Calculated properties

compound  symmetry  functional  E_f [eV atom⁻¹]
Ba3Au3C16  Pmm2  r2SCAN+rVV10  -0.2
AlB  R3m  r2SCAN+rVV10  0.0